| Formula | Symmetry | Theory | Result |
|---|---|---|---|
| TaNb4Sb4 | I4/m, #87 | r2SCAN+rVV10, from the optical spectrum | ħω_p (Drude) 2.67 eV |
| Hf2N | Pnnm, #58 | the bands' velocities (r2SCAN, with PBEsol's spin-orbit correction) | ħω_p (r2SCAN, incl. any SOC correction) 3.90 eV |
| HgZn2Te3 | Cc, #9 | Boltzmann equation in r2SCAN+rVV10 | fractional contribution of intermode tunnelling to κph at T = 300 K from the phonon Boltzmann equation in r2SCAN 6.01 %; highest-to-lowest directional ratio of lattice thermal conductivity κl at 300 K obtained by solving the BTE with r2SCAN force constants 1.28; smallest principal value of the lattice thermal conductivity tensor at 300 K from the Boltzmann transport equation with r²SCAN 1.46 W/(m·K); ⟨Γ/ω⟩ (phonon BTE, r2SCAN, 300 K) 2.42 %; average lattice thermal conductivity at 300 K from the Boltzmann transport equation with r2SCAN 1.69 W/(m·K) |
| BaY2NiO5 | Immm, #71 | r2SCAN | phonon mean free path at 50% cumulative lattice thermal conductivity at 300 K (BTE, r2SCAN) 7.7 nm; proportion of heat-carrying phonon scattering due to four-phonon interactions in an r2SCAN BTE calculation at 300 K 11.3 % |